transition-state theory on HSE06-D3(BJ)//r2SCAN+rVV10 with a ωB97M-V cluster correction predicts that the reaction O-WCl4* + H2O → O-WCl3(OH)* + HCl (co-reactant's ligand exchange; following O-H* + WCl5 → O-WCl4* + HCl; the grafted W is bonded to one O and one OH of the surface) on SiO2(101) surface (α-cristobalite) bearing 4.9 OH/nm² as single silanols (lateral cell area of 1.63 nm²) (remark: r2SCAN+rVV10 missed its lab check on barriers; the products lie above the transition state; the saddle may be that of another motion) has a log10 of the rate of crossing the barrier in s⁻¹ (from the gas at 1 Torr, per free site, 400 °C) of 4.2, a log10 of the rate constant of crossing the barrier in s⁻¹ (from the adsorbed state, 100 °C) of -0.5, a log10 of the rate constant of crossing the barrier in s⁻¹ (from the adsorbed state, 200 °C) of 2.4, a log10 of the rate constant of crossing the barrier in s⁻¹ (from the adsorbed state, 300 °C) of 4.3 and a log10 of the rate constant of crossing the barrier in s⁻¹ (from the adsorbed state, 400 °C) of 5.7.

transition-state theory on HSE06-D3(BJ)//r2SCAN+rVV10 gives the reaction SiCl4(g) → SiCl3* + Cl* (dissociative adsorption; the two halves go to the two atoms of one dimer) at whichever two nearby dimer atoms give the lowest path (bare Si and bare Si) on unpassivated, adsorbate-free Si(001) surface, 2×1 (lateral cell area of 2.36 nm²) (remark: r2SCAN+rVV10 missed its lab check on barriers) a log10 of the rate of crossing the barrier in s⁻¹ (from the gas at 1 Torr, per free site, 400 °C) of 3.3, a log10 of the rate of crossing the barrier in s⁻¹ (from the gas at 1 Torr, per free site, 600 °C) of 3.0, a log10 of the rate of crossing the barrier in s⁻¹ (from the gas at 1 Torr, per free site, 800 °C) of 2.8, a log10 of the rate of crossing the barrier in s⁻¹ (from the gas at 1 Torr, per free site, 1000 °C) of 2.7, a log10 of the rate constant of crossing the barrier in s⁻¹ (from the adsorbed state, 400 °C) of 9.8 and a log10 of the rate constant of crossing the barrier in s⁻¹ (from the adsorbed state, 600 °C) of 10.3.